{"formula": "Y4Sb3Te", "sg": "Pm-3m", "xc": "r²SCAN+rVV10", "imaginary dielectric function ε2 (interband only) at 0.5 eV": 5.9, "imaginary dielectric function ε2 (interband only) at 0.75 eV": 1.5, "imaginary dielectric function ε2 (interband only) at 1 eV": 3.2, "imaginary dielectric function ε2 (interband only) at 1.25 eV": 6.6, "imaginary dielectric function ε2 (interband only) at 1.5 eV": 7.7, "imaginary dielectric function ε2 (interband only) at 2 eV": 7.7}
{"formula": "MnCu3", "sg": "I4/mmm", "xc": "DFT (r2SCAN)", "imaginary dielectric function ε2 (interband only) at 3 eV": 14, "imaginary dielectric function ε2 (interband only) at 5 eV": 5.7}
{"formula": "PrIr3B2", "sg": "P6/mmm", "xc": "DFT (r2SCAN)", "imaginary dielectric function ε2 (interband only) at 0.5 eV": 38, "imaginary dielectric function ε2 (interband only) at 0.75 eV": 36, "imaginary dielectric function ε2 (interband only) at 1 eV": 21, "imaginary dielectric function ε2 (interband only) at 1.25 eV": 17, "imaginary dielectric function ε2 (interband only) at 1.5 eV": 19, "imaginary dielectric function ε2 (interband only) at 2 eV": 26}
{"formula": "Sc2TiPd3", "sg": "Cmmm", "xc": "DFT (r2SCAN)", "imaginary dielectric function ε2 (interband only) at 3 eV": 8.2, "imaginary dielectric function ε2 (interband only) at 5 eV": 12}
{"formula": "Mg4Pd3Pt2", "sg": "P-3m1", "xc": "DFT (r2SCAN)", "imaginary dielectric function ε2 (interband only) at 0.5 eV": 77, "imaginary dielectric function ε2 (interband only) at 0.75 eV": 55, "imaginary dielectric function ε2 (interband only) at 1 eV": 40, "imaginary dielectric function ε2 (interband only) at 1.25 eV": 23, "imaginary dielectric function ε2 (interband only) at 1.5 eV": 16, "imaginary dielectric function ε2 (interband only) at 2 eV": 13}
{"formula": "La2Pd4SnSb3", "sg": "P-4m2", "xc": "DFT (r2SCAN)", "imaginary dielectric function ε2 (interband only) at 0.5 eV": 51, "imaginary dielectric function ε2 (interband only) at 0.75 eV": 35, "imaginary dielectric function ε2 (interband only) at 1 eV": 20, "imaginary dielectric function ε2 (interband only) at 1.25 eV": 15, "imaginary dielectric function ε2 (interband only) at 1.5 eV": 16, "imaginary dielectric function ε2 (interband only) at 2 eV": 15}
{"formula": "Ca5Mg", "sg": "P4/mmm", "xc": "DFT (r2SCAN)", "imaginary dielectric function ε2 (interband only) at 3 eV": 2.6, "imaginary dielectric function ε2 (interband only) at 5 eV": 2.7}
{"formula": "La3PtSe2", "sg": "Immm", "xc": "r²SCAN+rVV10", "imaginary dielectric function ε2 (interband only) at 0.5 eV": 24, "imaginary dielectric function ε2 (interband only) at 0.75 eV": 13, "imaginary dielectric function ε2 (interband only) at 1 eV": 10, "imaginary dielectric function ε2 (interband only) at 1.25 eV": 7.2, "imaginary dielectric function ε2 (interband only) at 1.5 eV": 7.9, "imaginary dielectric function ε2 (interband only) at 2 eV": 4.6}
{"formula": "Ca2LaMg5", "sg": "I4/mmm", "xc": "DFT (r2SCAN)", "imaginary dielectric function ε2 (interband only) at 0.5 eV": 66, "imaginary dielectric function ε2 (interband only) at 0.75 eV": 56, "imaginary dielectric function ε2 (interband only) at 1 eV": 34, "imaginary dielectric function ε2 (interband only) at 1.25 eV": 25, "imaginary dielectric function ε2 (interband only) at 1.5 eV": 20, "imaginary dielectric function ε2 (interband only) at 2 eV": 18}
{"formula": "YZnGe", "sg": "P6_3/mmc", "xc": "DFT (r2SCAN)", "imaginary dielectric function ε2 (interband only) at 3 eV": 15, "imaginary dielectric function ε2 (interband only) at 5 eV": 9.8}
{"formula": "La2Pt6Sb", "sg": "C2/m", "xc": "DFT (r2SCAN)", "imaginary dielectric function ε2 (interband only) at 0.5 eV": 57, "imaginary dielectric function ε2 (interband only) at 0.75 eV": 52, "imaginary dielectric function ε2 (interband only) at 1 eV": 38, "imaginary dielectric function ε2 (interband only) at 1.25 eV": 32, "imaginary dielectric function ε2 (interband only) at 1.5 eV": 25, "imaginary dielectric function ε2 (interband only) at 2 eV": 19}
{"formula": "ZrRhP", "sg": "Pnma", "xc": "DFT (r2SCAN)", "imaginary dielectric function ε2 (interband only) at 3 eV": 18, "imaginary dielectric function ε2 (interband only) at 5 eV": 9.8}